Simulation summary

P2/c ScNbO4(11-1) on P21/c SrNb2O6(011) was studied in r²SCAN+rVV10 with HSE06 band edges, where its VBO (ScNbO4 − SrNb2O6) equals -0.591 eV and its CBO (ScNbO4 − SrNb2O6) equals 0.0350 eV.
the bcc Na (100)/tetragonal MnGa (001) interface, lattice match 2 was studied in r²SCAN+rVV10, where its ideal work of separation equals 1.27 J/m², its minimum interfacial distance equals 2.96 Å and its work function difference (Na minus MnGa) equals -2.05 eV.